DFT results

Crystal; Symmetry; System; Method; Calculated min. direct gap [eV]
Cd3HgS4; Amm2; (010)-plane biaxial strain: +0.75%; PBEsol; 0.681